Computed values

compound	symmetry	system	functional	remark	result
Au$_2$KP	I$\bar{4}$2d	-0.75% (001) biaxial strain	MGGAC	-	m$_h$* (harmonic average over directions) 0.296 m0
CsPo	Pbam	+2% biaxial strain in the (001) plane	optB88-vdW	-	m$_h$* (harmonic average over directions) 0.618 m0
Ag2ZnSiSSe3	Cm	on the lattice of Ag2CdSiSSe3	HSE	doubtful	m$_h$* (harmonic average over directions) 0.388 m0
Br$_{6}$Cs$_{2}$Th	Fm$\bar{3}$m, cubic	on the lattice of Cs2ThI6	GGA-PBEsol	doubtful	m$_h$* (harmonic average over directions) 2.224 m0
Al$_3$Ga$_2$PAs$_4$	Imm2	-	WC	-	m$_h$* (harmonic average over directions) 0.198 m0
CuAgAl2Te4	P1	-	r²SCAN	-	m$_h$* (harmonic average over directions) 0.307 m0; energy per atom referenced to the I$\bar{4}$ atomic arrangement 52.02 meV per atom
TiHfCa$_3$O$_7$	I4mm	-	PBEsol+U	-	m$_h$* (harmonic average over directions) 1.317 m0
InScS$_2$	P6$_3$/mmc	-1% (10$\bar{1}$0) biaxial strain	MGGAC	-	m$_h$* (harmonic average over directions) 0.320 m0
RuKF$_6$	R$\bar{3}$	-	r²SCAN	-	m$_h$* (harmonic average over directions) 4.930 m0; maximum local spin moment 2.186 Bohr magnetons; median optical transition energy 7.519 eV
ordered Zr$_{0.75}$Ti$_{0.25}$O$_2$	Pmm2	-	GGA-PBEsol	-	m$_h$* (harmonic average over directions) 1.588 m0
stibnite Sb2S3	Pnma	-0.75% biaxial strain in the (100) plane	rev-vdW-DF2	-	m$_h$* (harmonic average over directions) 0.880 m0; energy relative to the unstrained structure 0.790 meV per atom; mean in-plane normal stress in the tension-positive convention -0.674 GPa
AlGa$_4$As$_3$Sb$_2$	Imm2	P = 0.5 GPa	HLE16	-	m$_h$* (harmonic average over directions) 0.093 m0
AlGa$_2$PAs$_2$	P3m1	-	r²SCAN	-	m$_h$* (harmonic average over directions) 0.201 m0
monoclinic Ag$_2$CO$_3$	-	+1.5% axial strain along [100] at fixed cross-section	GGA-PBEsol	doubtful	m$_h$* (harmonic average over directions) 1.080 m0
C$_6$Al$_2$Cl$_{10}$N$_2$S$_4$	P$\bar{1}$	P = 0.5 GPa	GLLB-SC	doubtful	m$_h$* (harmonic average over directions) 4.117 m0
C$_2$As$_2$F$_{12}$N$_2$Te$_4$	P2$_1$/c	-	rev-vdW-DF2	doubtful	m$_h$* (harmonic average over directions) 4.122 m0
Sn$_2$ZrHfS$_8$	C2/m	-	GGA-PBEsol	-	m$_h$* (harmonic average over directions) 0.342 m0
C$_2$H$_6$Br$_5$SeTa	Cmc2$_1$	+1.6% biaxial strain parallel to (100), zero out-of-plane strain	optB88-vdW	-	m$_h$* (harmonic average over directions) 2.747 m0
SnIn$_2$PbO$_6$	R$\bar{3}$	P = 6 GPa	GGA-PBEsol	doubtful: two programs disagree under PBEsol	m$_h$* (harmonic average over directions) 1.403 m0
Ba2AuSe2Br	R-3m	-	r²SCAN	doubtful	m$_h$* (harmonic average over directions) 1.984 m0
Ta$_2$K$_2$Se$_3$S	P3m1	-	GGA-PBEsol	-	m$_h$* (harmonic average over directions) 0.504 m0; G$_{Hill}$ 45.26 GPa; Young's modulus E in the Hill approximation 111.7 GPa; second-order elastic constant C$_{11}$ 133.2 GPa; second-order elastic constant C$_{12}$ 41.91 GPa
Zn2Cd2S3Se	Pmm2	-	TASK	-	m$_h$* (harmonic average over directions) 0.434 m0
C$_{14}$H$_{16}$Cl$_2$N$_2$O$_6$	P$\bar{1}$	-2.4% (100) biaxial strain	rVV10	doubtful	m$_h$* (harmonic average over directions) 4.173 m0
CrBiCl$_6$	C2	-	LAK	-	m$_h$* (harmonic average over directions) 2.562 m0; maximum local spin moment 2.922 Bohr magnetons
cubic TiSrO$_3$	Pm$\bar{3}$m	[001], [110] shear strain component = +1.5%	GGA-PBEsol	-	m$_h$* (harmonic average over directions) 1.114 m0; median optical transition energy 5.467 eV; energy relative to the unstrained structure 0.955 meV per atom; shearing stress 1.710 GPa
C6Br4O6Ru2	C2/m	+2.4% shear strain between [100] and [010]	r²SCAN+D3(BJ)	doubtful	m$_h$* (harmonic average over directions) 5.363 m0
Ga$_2$B$_2$P$_3$Sb	R3m	-	TASK	-	m$_h$* (harmonic average over directions) 0.221 m0
BeMgSi$_2$As$_4$	I$\bar{4}$	-	GGA-PBEsol	-	m$_h$* (harmonic average over directions) 0.251 m0
SnCl$_2$F	I4/mmm	P = 6 GPa	GGA-PBEsol	doubtful: the gap is so narrow that the bands may be inverted	m$_h$* (harmonic average over directions) 0.368 m0
TaI$_3$Br	C2/m	-	r²SCAN+D3(BJ)	doubtful	m$_h$* (harmonic average over directions) 0.747 m0
POF	P2$_1$	-	SG4	doubtful	m$_h$* (harmonic average over directions) 1.231 m0
InCuSiTe$_4$	I$\bar{4}$	-	GGA-PBEsol	-	m$_h$* (harmonic average over directions) 0.210 m0; G$_{Hill}$ 16.46 GPa; Young's modulus E in the Hill approximation 42.06 GPa; second-order elastic constant C$_{11}$ 49.90 GPa; second-order elastic constant C$_{12}$ 16.80 GPa